Computed values

ordered In₀.₂₅Al₀.₇₅As₀.₅P₀.₅ (No. 156), ε_[112̄0] = -1%, uniaxial by PBEsol → hole eff. mass (directional harmonic avg.) 0.304 m_0, energy relative to the unstrained structure 0.785 meV/atom, uniaxial stress (+ tensile, − compressive) -1.055 GPa
cubic SrSnO3 (Pm-3m), -1.5% biaxial strain in the (111) plane by SG4 (remark: doubtful) → hole eff. mass (directional harmonic avg.) 0.997 m_0